PBE+D3(BJ) run on In3NAs2 in I-4m2 finished: lowest zone-center optical phonon frequency (negative if imaginary) = 36.09 cm-1
SCAN run on ordered Ta0.5Nb0.5B in Amm2 finished: computed VBM–CBM gap = 0.00 eV
PET-OMAD-S (machine-learned potential) run on IrPt2PdSi4 in Pm finished: E_f = -0.73 eV/atom
PBEsol run on platinum manganese in Pm-3m (remark: not the ground state) finished: electronic density of states near the Fermi level (within about 0.2 eV) = 0.615 states/eV per atom, mean Fermi speed = 5.615 10⁵ m/s, DOS spin polarization near EF = -41.38 %, largest local spin magnetic moment μ_spin = 3.828 μB; vs measured: MnPt (ordered): ordered moment 4.3 μB (for Mn, neutron diffraction)
PET-OMAD-S (machine-learned potential) run on Al2Mo in Fmmm finished: lowest zone-center optical phonon frequency (negative if imaginary) = 94.73 cm-1
rev-vdW-DF2 run on Sn3PbGe4Si4 in Cm, +0.5% uniaxial strain along [010] finished: electronic density of states near the Fermi level (within about 0.4 eV) = 0.065 states/eV per atom
HSE06@PBE run on Ge6Sn2Se7Te in Pm finished: computed VBM–CBM gap = 0.51 eV
HSE06 run on tungsten diselenide, nanosheet, on the lattice of WS2 finished: computed VBM–CBM gap = 2.02 eV